Calculated properties

compound & case & method & remark & result \\
\hline
am-InGaZnO4 & O atom (bonded to 2 In and 1 Ga; to 2 In, 1 Ga and 1 Zn without the defect; 2.38 Å from the defect) at an O vacancy holding one H (charge +1; as H on metal; the missing O was bonded to 3 In and 1 Zn; nearest metals Zn at 1.8 Å, In at 2.1 Å, In at 2.4 Å, In at 2.5 Å and Ga at 3.6 Å) & LAK on r²SCAN geometries & such values missed their lab check; a learned potential made the glass & C_Q(¹⁷O) 4.01 MHz \\
amorphous indium gallium oxide with an atomic In:Ga ratio of 3:1 & O atom (bonded to 4 In; 3.98 Å from the defect) at an O vacancy holding one H (charge -1; as H on metal; the missing O was bonded to 3 In and 1 Ga; nearest metals Ga at 1.3 Å, In at 1.7 Å, In at 2.6 Å, In at 2.6 Å and In at 3.7 Å) & LAK on r²SCAN geometries & such values missed their lab check; a learned potential made the glass; metals trap two of the electrons, and in HSE06 such forms are almost never as stable as charge +1 & C_Q(¹⁷O) 1.53 MHz \\
amorphous indium gallium zinc oxide with an atomic ratio of In:Ga:Zn = 4:1:1 & O atom (neighbours Ga at 1.82 Å (which has 4 O), Zn at 1.85 Å (4 O), In at 2.22 Å (4 O); 3.37 Å from the defect) at an O vacancy (charge 0; the missing O was bonded to 3 In and 1 Ga; nearest metals Ga at 1.5 Å, In at 1.8 Å, In at 2.3 Å, In at 2.8 Å and In at 3.8 Å) & r2SCAN meta-GGA & such values missed their lab check; a learned potential made the glass & C_Q(¹⁷O) 5.78 MHz; EFG asymmetry parameter η 0.29 \\
amorphous indium zinc oxide with an atomic In:Zn ratio of 1:1 & O atom (bonded to 1 In and 3 Zn at 2.00 to 2.06 Å), no defects, quench #3 & r²SCAN with semicore states & such values missed their lab check; a learned potential made the glass & C_Q(¹⁷O) -2.47 MHz \\
amorphous Ga-Zn oxide (Ga:Zn = 5:1) & O atom (bonded to 3 Ga; 3.91 Å from the defect) at an O vacancy (charge 0; the missing O was bonded to 3 Ga; nearest metals Ga at 1.6 Å, Ga at 1.6 Å, Ga at 2.3 Å, Ga at 3.3 Å and Ga at 3.7 Å) & HSE06 on r²SCAN geometries & such values missed their lab check; a learned potential made the glass & C_Q(¹⁷O) 5.56 MHz \\
amorphous In-Zn oxide (In:Zn = 1:3) & O atom (bonded to 1 In and 3 Zn at 1.97 to 2.14 Å), defect-free, quenched sample 3 & HSE06 on r²SCAN geometries & such values missed their lab check; a learned potential made the glass & C_Q(¹⁷O) -2.34 MHz \\
amorphous indium gallium zinc oxide with an atomic ratio of In:Ga:Zn = 2:3:1 & O atom (bonded to 3 Ga; 2.77 Å from the defect) at an O vacancy holding one H (charge +1; as H on metal; the missing O was bonded to 1 In and 2 Ga; nearest metals Ga at 1.7 Å, In at 2.0 Å, Ga at 2.8 Å, Ga at 2.9 Å and Ga at 3.3 Å) & HSE06 on r²SCAN geometries & such values missed their lab check; a learned potential made the glass & C_Q(¹⁷O) 5.41 MHz \\
amorphous Ga-Zn oxide (Ga:Zn = 1:5) & O atom (bonded to 4 Zn at 1.91 to 2.03 Å), defect-free, quenched sample 2 & r²SCAN with semicore states & such values missed their lab check; a learned potential made the glass & C_Q(¹⁷O) 2.07 MHz \\